We ran PBEsol+SOC on tetragonal CuNi2Co [P4/mmm] (with the lattice vectors of CoPt2Cu) and found that its total magnetic moment per atom is 0.76 μB/atom. We ran HSE03 on tetragonal SnRh2Cr [I4/mmm] (-2% [110] uniaxial strain) and found that its calculated band gap is 0.00 eV. When orthorhombic Ga2Ag3Ca [Cmmm] is calculated with r2SCAN+D3(BJ)-ATM, the near-Fermi-level density of states (DOS, window half-width ≈ 0.2 eV) is 0.322 states/eV per atom. We ran DFT-r2SCAN on orthorhombic ZnBa2AsP [Ima2] and found that its formation energy per atom is -1.13 eV per atom. We ran DFT-PBEsol on rhombohedral ZnBe3SeTe3 [R3m] and found that its formation energy per atom is -0.41 eV per atom. We ran DFT (LDA) on tetragonal Al4NAs2Bi [I-4] (remark: without LO-TO splitting) and found that its ω_max(Γ) is 555 1/cm. When tetragonal In2RbCsO4 [I-4] is calculated with r2SCAN+D4, the conduction-band effective mass is 0.36 m_0. When AuInAt4 [I-4] is calculated with DFT-PBEsol, the conduction-band effective mass is 0.11 m_0. As measured, Si (Cmcm) has a band gap of 1.35 eV (Si24, quasi-direct). When open-framework elemental silicon (Si24) is calculated with sX-LDA, the calculated band gap is 0.72 eV. We ran DFT (LDA) on rhombohedral stannic selenide [R-3m] (remark: doubtful) and found that its extinction coefficient κ (λ = 589 nm) is 0.559. When zincblende Sn0.5Ge0.5 (under biaxial strain of +3% in the (001) plane) is calculated with DFT-HSE06, the atomic volume is 29.8 Å^3/atom. We ran DFT-r2SCAN on rhombohedral InPSnS [R3m] and found that its atomic volume is 26.1 Å^3/atom.